Computed values

Crystal, Space group, Case, Theory, Remark, Result
Ru(0001) with one Ru atom 2.1 Å below the surface replaced by Pd, -, -, rev-vdW-DF2, this method missed its lab check on pure metals, "energy to replace one ruthenium atom with palladium using the elemental solids as reservoirs 0.75 eV; impurity segregation energy, E(this site) − E(same site type 4.2 Å deep) 0.31 eV"
alpha-aluminium oxide, "R-3c, no. 167", "tin replacing aluminum (Sn_Al), charge 0, spin 1/2, about C3 symmetry, nucleus: Al with 6 O at 1.85 to 2.01 Å, 4.94 Å from the atom with the most spin, mean of 3 alike", r2SCAN on HSE06 geometries, this charge is never the stable one; the isotropic part lacks core polarization, isotropic hyperfine parameter a for ²⁷Al 4.18 MHz; axial part b of the aluminum-27 hyperfine interaction (A∥ = A_iso + 2b) 0.23 MHz
Si–C bond-breaking reaction of Si(OH)3-CH2SiH3 (a cluster modeling SiC or SiCO) with F⁻ in water, -, "6 further explicit waters, etchant at 1 mol/L, associative path", r2SCAN-D4/SMD//B3LYP-D4, this method missed its lab check, "ΔGRC relative to isolated reactants (T = 25 °C) -10.8 kJ/mol; Gibbs free energy change at 25 °C from the separated reactants to transition state 1 (Si-F bond-forming step) 42.3 kJ/mol; ΔGIM relative to the sum of the isolated reactants (adduct intermediate, T = 25 °C) 29.1 kJ/mol; relative free energy of TS2 at 25 °C (Si-C cleavage and H transfer, separated reactants taken as zero) 121.9 kJ/mol; relative free energy of the product complex (PC) at 25 °C, with the sum of the isolated reactants set to zero -75.9 kJ/mol"
aluminium nitride (AlN), "P6_3mc, no. 186", "Al vacancy at the threading mixed (a+c) dislocation, Burgers vector 1/3⟨11-23⟩, line along [0001], glide plane (1-100), lowest core structure found, one defect per 10.0 Å of line", HSE06 on r2SCAN geometries, not checked against measurements, (-1/-2) transition level above the bulk valence band maximum for the defect in bulk material 2.35 eV; (-2/-3) transition level above the bulk valence band maximum for the defect in bulk material 2.93 eV
a-HfO2 (6.7 OH/nm²), -, "reaction Hf(NMe2)4 → HfC8H24N4(H)* (in which the surface's O-H bond parts, with what it took from the surface in brackets; Hf(NMe2)4 = tetrakis(dimethylamido)hafnium) at a full inhibitor layer of ethanol (bound by EtOH + OH* → C2H5O* + H2O; 5.9 per nm²), less one molecule per cell,, 1.19 nm² cell, gas at 10 Pa", transition-state theory on r2SCAN+rVV10, "not checked against measurements; a product has no bond to the surface, and might desorb; one patch of a glass that a learned potential made; the product can fall back, so it assumes a further step that takes 1 s; with estimated vibrations", "log10 of the net turnover frequency in s⁻¹ at 150 °C, neglecting competing reactions -20.2; log10 of the net turnover frequency in s⁻¹ at 250 °C, neglecting competing reactions -20.3; log10 of the net turnover frequency in s⁻¹ at 350 °C, neglecting competing reactions -20.4"
seventh intermediate in the aqueous cleavage of the Si-N bond of Si(NH2)2F-NHSiH3 (a cluster model of silicon nitride) by F⁻, -, "6 further explicit waters, etchant at 1 mol/L, associative path; at this point: adduct", B3LYP-D4/C-PCM, -, r(Si–N_leaving) 1.990 Å; interatomic distance between Si and O in the new bond 1.650 Å; angle between the newly bound group and the leaving group at the reaction center 91 °
zeta-niobia, -, indium replacing niobium (In_Nb), r2SCAN with HSE06 band edges + a polaron self-interaction correction, a charge may not be stable; the host's gap is unsure; the carriers probably lie mostly on the host's atoms, (−1/−2) charge transition level above the VBM 1.11 eV; (−1/−2) charge transition level below the CBM 2.95 eV
gas-phase ligand exchange Co(acac)2 + BH3 → CoH(acac) + BH2OC(CH3)(CHC(CH3)(O)), -, acac: acetylacetonate, ωB97X-D3(BJ), -, R_Co–O (reacting bond in reactant 1) 1.95 Å; MBO of the reacting Co–O bond in reactant 1 0.97; Hirshfeld charge of Co in the first reactant 0.43 e; d(B–H) of the reacting bond in the second reactant 1.20 Å; Mayer bond order of the second reactant's reacting boron–hydrogen bond 0.98; Hirshfeld (stockholder) charge of boron in the second reactant 0.18 e
B2 PdAl, Pm-3m, r2SCAN structure, DFT-r2SCAN, -, vF (Fermi-surface average) 11.4 ×10⁵ m/s
"SiBr2I(ads) → SiBrI(ads) + Br(ads) on TiSi(210) (Si termination, b < c < a setting)", -, -, rev-vdW-DF2, not checked against measurements, "reaction energy E_rxn, non-interacting separate adsorbates -0.25 eV"
SiO2(101) surface (α-cristobalite) bearing 4.9 OH/nm² as single silanols, -, "reaction O-SiH2I* + H2O → O-SiH2(OH)* + HI (co-reactant's ligand exchange; following O-H* + SiH2I2 → O-SiH2I* + HI; the grafted Si is bonded to one O of the surface), 1.63 nm² cell", HSE06-D3(BJ)//r2SCAN+rVV10, not checked against measurements, "E_ads before reaction (negative = bound) -0.72 eV; reaction energy from separated reactants to separated products -0.31 eV; reaction energy ΔE, separated reactants → adsorbed products (before desorption) -0.68 eV; desorption energy of the gaseous product 0.38 eV"
"NbCl5 + (CH3)2NNH2 → Nb(CH3N(CH3)NH)Cl4 + HCl (protonolysis, gas phase)", -, -, PW6B95-D3(BJ)//ωB97X-D3(BJ), the same calculation in ωB97M-V missed its lab check on activation energies, enthalpy of the singlet transition state relative to the separated reactants at 298 K -18.1 kJ/mol
Na2Si2O5 (amorphous), -, "reaction Si-O + H2O → Si-OH + H-O of one molecule with one Si-O bond, at one 1.58 Å bond picked as typical, with the attacked Si bonded to 4 O, and the leaving O to 1 Si and 3 Na at angles of 92°, 108° and 132° to the bond", r2SCAN+rVV10, a learned potential made the glass, calculated zone-centre energy gap of the cell prior to the molecule's arrival 4.21 eV; calculated zone-center band gap of the supercell with the intact molecule next to the reaction site 4.24 eV
Si27C18O45H54 model of organosilicate glass (SiCOH) with a methyl-to-silicon ratio of 2:3, -, one H2 molecule, rev-vdW-DF2 on r2SCAN+rVV10 geometries, "not checked against measurements; the glass is a bond-switching model; in some cells the top is approximate, as no saddle converged", "median of ETS − E_gas for permeation over 5 cells (TS: highest point of the easiest path through the glass, gas: free-gas reference state) 0.08 eV; median of ETS − E_min for diffusion over 5 cells (TS: highest point of the easiest path through the glass, min: lowest-energy site) 0.20 eV"
non-crystalline InGaZnO4 formed by cooling at 3 kelvin per picosecond, -, "O atom (bonded to 2 Ga and 2 Zn; 3.45 Å from the defect) at interstitial H (charge -1; as a hydroxyl; nearest metals Ga at 2.6 Å, Ga at 2.6 Å, Zn at 3.1 Å, Zn at 3.1 Å and Zn at 3.2 Å)", DFT-r2SCAN, "such values missed their lab check; a learned potential made the glass; metals trap two of the electrons, and in HSE06 such forms are almost never as stable as charge +1; includes a lasting rearrangement of the glass", ¹⁷O quadrupolar coupling constant C_Q 2.83 MHz; quadrupole asymmetry parameter η 0.57
the aqueous equilibrium [Fe(H2O)6]³⁺ + S2O3²⁻ ⇌ [Fe(S2O3)(H2O)5]⁺ + H2O, -, "ligand, in any protonation state: thiosulfate", ωB97M-V/SMD//B3LYP-D4 with no outer waters, this method missed its lab check; the method's mean absolute error on like measurements is 8.1 log units, base-10 logarithm of the binding constant K at 25 °C 18.4; standard-state reaction Gibbs free energy (25 °C) -105.1 kJ/mol
palladium (Pd), "Fm-3m, no. 225", "chlorine diffusing interstitially, under 1 bar each of HCl and H2, as if the solution stayed dilute and no compound formed", RPBE + harmonic transition-state theory on rescaled r2SCAN geometries and vibrations, "not checked against measurements; run without spin, though r2SCAN would give the crystal moments", common logarithm of the permeability coefficient in atoms per metre per second at 100 °C -44.9; common logarithm of the permeability coefficient in atoms per metre per second at 400 °C -17.2; common logarithm of the permeability coefficient in atoms per metre per second at 800 °C -4.3
gallium monophosphide (GaP), -, "nitrogen replacing phosphorus adjacent to the hydrogen interstitial (N_P–H_i), in its lowest form at each charge", DFT-HSE06, not checked against measurements, "Fermi level above EV at which the stable charge state changes between 0 and -1, for a hydrostatic volume change of -1.5% 1.762 eV; Fermi level above EV at which the stable charge state changes between 0 and -1, for a hydrostatic volume change of +1.5% 1.971 eV; Ev-referenced 0/-1 charge-state transition energy at -2% biaxial strain in the (001) plane, most favourable orientation 1.624 eV; Ev-referenced 0/-1 charge-state transition energy at +2% biaxial strain in the (001) plane, most favourable orientation 1.897 eV; CTL (0/-1) from the valence band edge at -1% strain, [110] uniaxial loading, most favourable orientation 1.805 eV; CTL (0/-1) from the valence band edge at +1% strain, [110] uniaxial loading, most favourable orientation 1.916 eV"
"amorphous multicomponent oxide with In, Ga and Zn cations in a mole ratio of 2:1:1", -, "In atom (with a share of the trapped electrons; neighbours O at 2.10, 2.14 and 2.26 Å; nearest metal Zn at 2.76 Å; 4.51 Å from the defect) at an O vacancy holding one H (charge -1; as H on metal; the missing O was bonded to 2 Ga and 1 Zn; nearest metals Ga at 1.7 Å, Ga at 1.9 Å, Zn at 2.4 Å, Ga at 2.6 Å and Ga at 3.7 Å)", HSE06 on r2SCAN geometries, "such values missed their lab check, which had only other elements; a learned potential made the glass; the structure isn't a minimum in HSE06; metals trap two of the electrons, and in HSE06 such forms are almost never as stable as charge +1", quadrupole coupling constant C_Q of ¹¹⁵In -348 MHz; quadrupole asymmetry parameter η 0.53
clean (110) facet of W, -, "MoO2Cl2 adsorbed on a full inhibitor layer of pyridine (bound by pyridine → C5H4N* + ½ H2; 4.7 per nm²), less one molecule per cell,, 1.48 nm² cell", r2SCAN+rVV10, "not checked against measurements; it binds more strongly between the inhibitors; the adsorbed precursor has a lower state, perhaps behind a barrier; the inhibitors move aside, over an unknown barrier", energy change on adsorption of the intact molecule (negative if bound) -2.81 eV
C2H2 adsorbate on Al-terminated γ-TiAl (110), -, -, r2SCAN+rVV10//rev-vdW-DF2, the same calculation in rev-vdW-DF2 missed its lab check on binding energies; the slab's lower magnetic state isn't used, adsorption free energy in the harmonic approximation at 200 °C and 10 Pa -1.62 eV; adsorption free energy in the harmonic approximation at 300 °C and 10 Pa -1.36 eV; adsorption free energy in the harmonic approximation at 400 °C and 10 Pa -1.10 eV
Sc4Ir7Ge6, Im-3m, r2SCAN structure, DFT-r2SCAN, -, vF (Fermi-surface average) 3.45 ×10⁵ m/s
ferroelectric orthorhombic (Pca2_1) HfO2 with 1.56% uncompensated oxygen vacancies (per O site), -, "(001) film at -2% biaxial strain, Hf32O63 cell, lowest unconstrained path found for polarization reversal in 32 formula units", r2SCAN+rVV10, -, transition-state volume per cation 32.25 Å3; calculated band-gap energy (at the transition state) 2.2 eV
reaction MoH2Cp2(g) + 5 SiH2Cl2(g) → MoSi2(s) + 3 SiCl2(g) + 5 C2H2(g) + 4 H2(g) + 4 HCl(g), -, -, rev-vdW-DF2, "this method missed its lab check, putting depositions too far uphill", "electronic energy change of the reaction, ΔE 16.27 eV; Gibbs reaction energy at 200 °C, all gases at 1 bar each 8.49 eV; Gibbs reaction energy at 300 °C, all gases at 1 bar each 7.04 eV; Gibbs reaction energy at 400 °C, all gases at 1 bar each 5.58 eV"
TiSi2O6 (amorphous), -, "reaction Ti-O + H2O → Ti-OH + H-O of one molecule with one Ti-O bond, at one 1.79 Å bond picked as typical, with the attacked Ti bonded to 4 O, and the leaving O to 1 Si and 1 Ti at an angle of 165° to the bond", PBE0-D3(BJ) on r2SCAN+rVV10 geometries, "barely checked against measurements; a learned potential made the glass; other bonds change too; probably about 0.2 eV too low, to judge by coupled cluster on molecules; the search is unsure in glasses with a metal; the attacked bond doesn't fully break; counted from a lower form of the glass", TS energy (relative to the isolated molecule and bare glass) 0.52 eV
gas-phase dissociative electron attachment e⁻ + SiCl3(NEtMe) → SiCl3 + NEtMe⁻, -, -, ωB97M-V//ωB97X-D3(BJ), not checked against measurements, 0 K thermochemical threshold energy 3.63 eV
fcc Cu Σ5(310)[001] STGB (Pb on a host site at the boundary), -, "one Pb atom per 0.20 nm² of boundary, pulled along its normal at 0 K with the lateral lattice held, 40-site bicrystal 3.6 Å across at its narrowest with boundaries 12 Å apart, strain counted from the clean bicrystal's length, tension positive", DFT-PBEsol, not fully relaxed, normal stress at 21% elongation 8.6 GPa
uncovered (110) face of molybdenum, -, "C atom (in C4H10Al; bonded to 3 H and C; 3.9 Å above the adsorbate-free surface's top heavy atom) of reacted AlEt3 (split into C4H10Al (on Mo) and C2H5 (on Mo)), coverage 0.89 per nm²", RPBE ΔSCF on r2SCAN+rVV10 geometries, "its lab check passed, but had no case like this; other products may be lower", "C 1s binding energy (referenced to the Fermi level, calibrated to one measured line) 284.51 eV"
parallel bilayer of CdI2-type ZnCl2 on H-MoTe2 in AbA CaB stacking, -, "sites lettered from the bottom, anions in capitals, strained to a common lattice", rev-vdW-DF2 with spin-orbit coupling, not checked against measurements, VBM at K relative to the vacuum level above -4.819 eV; proportion of the valence-band-edge state localised in layer 1 from the bottom 100 %; proportion of the valence-band-edge state localised in layer 2 from the bottom 0.00 %; K-point conduction-band minimum (CBM) measured from the upper-surface vacuum level -3.835 eV; CBM weight on layer 1 from the bottom 100 %; CBM weight on layer 2 from the bottom 0.00 %
a 2-atom Pt cluster on bare MgO(100), -, unreacted with the surface, HSE06+D3(BJ)//r2SCAN+rVV10, the same calculation in r2SCAN+rVV10 missed its lab check, energy of the heaped or upright form less the flat-lying form 0.28 eV
SiO2/GaN system (polar GaN orientations), -, Si atom (bonded to 4 O at 1.60 to 1.63 Å; 1.5 Å from the defect's centre; 5.1 Å into the amorphous SiO2 from the interface at the Ga face (0001) of GaN) at an O vacancy (charge +2; 4.4 Å into the amorphous SiO2 from the interface at the Ga face (0001) of GaN) in a stack, r2SCAN ΔSCF on HSE06 geometries, atoms' shifts narrowly missed their lab check; one small model of the interface; includes a wider rearrangement of the stack; atoms move off their sites; the defect has rebonded away from its first site; the frozen core made Si's shifts 12% too large in test molecules, Si 2p chemical shift from the average binding energy in the bulk-like region of the amorphous SiO2 in the absence of the defect 0.61 eV
amorphous In-Ga-Zn oxide (In:Ga:Zn = 3:1:2), -, "Zn atom (neighbours O at 1.95, 1.99, 2.03 and 2.06 Å; H at 1.72 Å; nearest metal Zn at 2.84 Å; 1.72 Å from the defect) at interstitial H (charge 0; as H on metal; nearest metals Zn at 1.7 Å, Zn at 1.9 Å, Zn at 2.7 Å, In at 3.0 Å and Zn at 3.1 Å)", HSE06 on r2SCAN geometries, a learned potential made the glass; the structure isn't a minimum in HSE06; this form is never the stable one in HSE06, s-like net spin within the atom's PAW radius 0.000 electrons; l = 1 projected spin population in the atom's PAW augmentation sphere 0.009 electrons; nd↑ − nd↓ in the atom's PAW sphere 0.061 electrons